Simulation summary

According to r2SCAN+rVV10 with HSE06 band edges, PbBi2Te4 on MoTe2 (remark: unreliable, as it has next to no gap) has a barrier height for electrons going from MoTe$_2$ to PbBi$_2$Te$_4$ of -1.280 eV.

At the DFT (r2SCAN) level, YCoP (I4$_1$md) shows a paramagnetic Curie temperature θ$_p$ of 69 K.

At the r2SCAN+SOC level, MgTi$_2$Co$_3$ (P4/mmm) shows an orbital moment of Ti for a-axis magnetisation of -0.012 μ_B.

At the DFT (r2SCAN) level, BaZn(CN2)2 (Pbca) (at 300 K) shows a percent of heat-carrying phonon scattering due to four-phonon processes of 3 and a coherences' conductivity κ$_C$ as a percentage of total lattice thermal conductivity of 14.